Formula & Symmetry & Method & Result & experiment \\
\hline
CuScSnS3 & Cmc2_1, No. 36 & r2SCAN shifted to the HSE06 gap & static index of refraction (electronic only) 3.02; optical dielectric constant 9.14; real refractive index (589 nm) 3.49; long-wavelength Δn 0.028; birefringence at 589 nm 0.069; direct-transition absorption onset at α = 1 × 10⁴ cm⁻¹ 2.18 eV & - \\
Li4TiTe3O12 & P2, No. 3 & r2SCAN shifted to the HSE06 gap & static index of refraction (electronic only) 2.02; optical dielectric constant 4.10; real refractive index (589 nm) 2.09; long-wavelength Δn 0.109; birefringence at 589 nm 0.120; reciprocal dispersive power 20 & - \\
K3BiZn2O6 & C2/m, No. 12 & r2SCAN shifted to the HSE06 gap & static index of refraction (electronic only) 1.94; optical dielectric constant 3.75; real refractive index (589 nm) 1.99; long-wavelength Δn 0.100; birefringence at 589 nm 0.114; reciprocal dispersive power 22 & - \\
CaSc2SiN4 & Cmcm, No. 63 & r2SCAN shifted to the HSE06 gap & static index of refraction (electronic only) 2.43; optical dielectric constant 5.93; real refractive index (589 nm) 2.56; long-wavelength Δn 0.116; birefringence at 589 nm 0.153; direct-transition absorption onset at α = 1 × 10⁴ cm⁻¹ 2.77 eV & - \\
Cu2GaAlSe4 & I-42m, No. 121 & r2SCAN shifted to the HSE06 gap & static index of refraction (electronic only) 2.70; optical dielectric constant 7.27; real refractive index (589 nm) 2.94; long-wavelength Δn 0.089; birefringence at 589 nm 0.232; direct-transition absorption onset at α = 1 × 10⁴ cm⁻¹ 1.41 eV & CuAl0.5Ga0.5Se2 (alloy, I-42d): electronic permittivity = 5.44 (single crystal, along c, from reflectivity at 3000-4000 cm-1, infrared reflectivity) \\
KNaWS4 & P21/m & r2SCAN+rVV10 shifted to the HSE06 gap & static index of refraction (electronic only) 2.27; optical dielectric constant 5.13; real refractive index (589 nm) 2.47; long-wavelength Δn 0.032; birefringence at 589 nm 0.068; direct-transition absorption onset at α = 1 × 10⁴ cm⁻¹ 2.85 eV & - \\
Ta3TeIBr6 & P3m1, No. 156 & r2SCAN+rVV10 shifted to the HSE06 gap & static index of refraction (electronic only) 2.63; optical dielectric constant 6.93; real refractive index (589 nm) 2.61; long-wavelength Δn 0.231; birefringence at 589 nm 0.577; direct-transition absorption onset at α = 1 × 10⁴ cm⁻¹ 1.46 eV & - \\
CsEuZnO3 & Cmcm, No. 63 & r2SCAN shifted to the HSE06 gap & static index of refraction (electronic only) 1.79; optical dielectric constant 3.21; real refractive index (589 nm) 1.82; long-wavelength Δn 0.127; birefringence at 589 nm 0.148; reciprocal dispersive power 31 & - \\
C8H12Br4CuN6 & P2_1/c, No. 14 & r2SCAN+rVV10 shifted to the HSE06 gap & static index of refraction (electronic only) 1.90; optical dielectric constant 3.62; real refractive index (589 nm) 2.04; long-wavelength Δn 0.204; birefringence at 589 nm 0.243; direct-transition absorption onset at α = 1 × 10⁴ cm⁻¹ 2.34 eV & - \\
K4PbU3O12 & Im-3m, No. 229 & r2SCAN shifted to the HSE06 gap + spin-orbit coupling & static index of refraction (electronic only) 2.04; optical dielectric constant 4.17; real refractive index (589 nm) 2.11; reciprocal dispersive power 19; direct-transition absorption onset at α = 1 × 10⁴ cm⁻¹ 3.53 eV; theoretical E_onset − Eg 0.44 eV & - \\
Fr3Ag2F9 & P-3m1, No. 164 & r2SCAN shifted to the HSE06 gap & static index of refraction (electronic only) 1.94; optical dielectric constant 3.75; real refractive index (589 nm) 2.19; long-wavelength Δn 0.051; birefringence at 589 nm 0.104; reciprocal dispersive power 3.1 & - \\
K4UPu3O12 & Immm, No. 71 & r2SCAN shifted to the HSE06 gap & static index of refraction (electronic only) 2.24; optical dielectric constant 5.03; real refractive index (589 nm) 2.54; long-wavelength Δn 0.007; birefringence at 589 nm 0.079; direct-transition absorption onset at α = 1 × 10⁴ cm⁻¹ 2.22 eV & - \\
C11H16N2O2S & P-1, No. 2 & r2SCAN+rVV10 shifted to the HSE06 gap & static index of refraction (electronic only) 1.72; optical dielectric constant 2.97; real refractive index (589 nm) 1.76; long-wavelength Δn 0.211; birefringence at 589 nm 0.242; reciprocal dispersive power 29 & - \\
KNaAg2Se2 & P-3m1, No. 164 & r2SCAN+rVV10 shifted to the HSE06 gap & static index of refraction (electronic only) 2.58; optical dielectric constant 6.68; real refractive index (589 nm) 2.68; long-wavelength Δn 0.527; birefringence at 589 nm 0.447; direct-transition absorption onset at α = 1 × 10⁴ cm⁻¹ 1.01 eV & - \\
Tl3FeF6 & P21/c & r2SCAN+U shifted to the HSE06 gap & static index of refraction (electronic only) 1.85; optical dielectric constant 3.42; real refractive index (589 nm) 1.90; long-wavelength Δn 0.057; birefringence at 589 nm 0.069; reciprocal dispersive power 24 & - \\
C16H30Si2 & P-1, No. 2 & r2SCAN+rVV10 shifted to the HSE06 gap & static index of refraction (electronic only) 1.68; optical dielectric constant 2.81; real refractive index (589 nm) 1.71; long-wavelength Δn 0.292; birefringence at 589 nm 0.337; reciprocal dispersive power 29 & - \\
HgCdSe2 & Cm & r2SCAN+rVV10 shifted to the HSE06 gap & static index of refraction (electronic only) 2.88; optical dielectric constant 8.29; real refractive index (589 nm) 2.80; long-wavelength Δn 0.035; birefringence at 589 nm 0.021; direct-transition absorption onset at α = 1 × 10⁴ cm⁻¹ 0.71 eV & - \\
orthorhombic CsCaI3 & Pnma & r2SCAN+rVV10 shifted to the HSE06 gap & static index of refraction (electronic only) 1.85; optical dielectric constant 3.43; real refractive index (589 nm) 1.90; long-wavelength Δn 0.006; birefringence at 589 nm 0.006; reciprocal dispersive power 26 & - \\
SrMgCu2H6 & C2/c, No. 15 & r2SCAN shifted to the HSE06 gap & static index of refraction (electronic only) 2.32; optical dielectric constant 5.36; real refractive index (589 nm) 2.51; long-wavelength Δn 0.143; birefringence at 589 nm 0.250; direct-transition absorption onset at α = 1 × 10⁴ cm⁻¹ 2.44 eV & - \\
C22H24Cd2N6O14 & P-1 & r2SCAN+rVV10 shifted to the HSE06 gap & static index of refraction (electronic only) 1.74; optical dielectric constant 3.03; real refractive index (589 nm) 1.78; long-wavelength Δn 0.335; birefringence at 589 nm 0.376; reciprocal dispersive power 23 & - \\
ThGeI6 & P-31m & r2SCAN+rVV10 shifted to the HSE06 gap & static index of refraction (electronic only) 2.33; optical dielectric constant 5.41; real refractive index (589 nm) 2.52; long-wavelength Δn 0.141; birefringence at 589 nm 0.194; reciprocal dispersive power 8.0 & - \\
zirconium pyroarsenate & P2_1/c, No. 14 & r2SCAN shifted to the HSE06 gap & static index of refraction (electronic only) 1.69; optical dielectric constant 2.87; real refractive index (589 nm) 1.72; long-wavelength Δn 0.022; birefringence at 589 nm 0.023; reciprocal dispersive power 45 & - \\
Ce2Pa2O7 & Fd-3m & r2SCAN shifted to the HSE06 gap & static index of refraction (electronic only) 2.90; optical dielectric constant 8.40; real refractive index (589 nm) 1.70; direct-transition absorption onset at α = 1 × 10⁴ cm⁻¹ 0.95 eV; theoretical E_onset − Eg 0.05 eV; direct-transition absorption onset at α = 10 × 10⁴ cm⁻¹ 1.05 eV & - \\
LiBaAgGeS4 & I-4, No. 82 & r2SCAN shifted to the HSE06 gap & static index of refraction (electronic only) 2.25; optical dielectric constant 5.08; real refractive index (589 nm) 2.35; long-wavelength Δn 0.078; birefringence at 589 nm 0.094; direct-transition absorption onset at α = 1 × 10⁴ cm⁻¹ 3.62 eV & - \\
RbNa2TlI4 & P2/m, No. 10 & r2SCAN+rVV10 shifted to the HSE06 gap & static index of refraction (electronic only) 1.96; optical dielectric constant 3.82; real refractive index (589 nm) 2.03; long-wavelength Δn 0.048; birefringence at 589 nm 0.059; reciprocal dispersive power 17 & - \\
Cs2KInH6 & Fm-3m & r2SCAN shifted to the HSE06 gap & static index of refraction (electronic only) 1.83; optical dielectric constant 3.37; real refractive index (589 nm) 1.89; reciprocal dispersive power 20; direct-transition absorption onset at α = 1 × 10⁴ cm⁻¹ 4.25 eV; theoretical E_onset − Eg 1.25 eV & - \\
KCaSbCl6 & P312, No. 149 & r2SCAN+rVV10 shifted to the HSE06 gap & static index of refraction (electronic only) 1.83; optical dielectric constant 3.37; real refractive index (589 nm) 1.90; long-wavelength Δn 0.030; birefringence at 589 nm 0.034; reciprocal dispersive power 18 & - \\
LiBiPt2O4 & P4/nmm & r2SCAN shifted to the HSE06 gap & static index of refraction (electronic only) 2.93; optical dielectric constant 8.57; real refractive index (589 nm) 3.50; long-wavelength Δn 0.140; birefringence at 589 nm 0.437; direct-transition absorption onset at α = 1 × 10⁴ cm⁻¹ 2.06 eV & - \\
C14H14Zr & Cc, No. 9 & r2SCAN+rVV10 shifted to the HSE06 gap & static index of refraction (electronic only) 1.89; optical dielectric constant 3.58; real refractive index (589 nm) 1.95; long-wavelength Δn 0.101; birefringence at 589 nm 0.114; reciprocal dispersive power 24 & - \\
hexalithium uranate & R-3m, No. 166 & r2SCAN shifted to the HSE06 gap & static index of refraction (electronic only) 1.77; optical dielectric constant 3.12; real refractive index (589 nm) 1.80; long-wavelength Δn 0.071; birefringence at 589 nm 0.076; reciprocal dispersive power 32 & - \\
CsScSe2 & R-3m, No. 166 & r2SCAN+rVV10 shifted to the HSE06 gap & static index of refraction (electronic only) 2.43; optical dielectric constant 5.91; real refractive index (589 nm) 2.65; long-wavelength Δn 0.113; birefringence at 589 nm 0.189; direct-transition absorption onset at α = 1 × 10⁴ cm⁻¹ 2.94 eV & - \\
Na2BiSnCl8 & P2/m, No. 10 & r2SCAN+rVV10 shifted to the HSE06 gap & static index of refraction (electronic only) 2.19; optical dielectric constant 4.79; real refractive index (589 nm) 1.92; long-wavelength Δn 0.677; birefringence at 589 nm 0.223; direct-transition absorption onset at α = 1 × 10⁴ cm⁻¹ 1.06 eV & - \\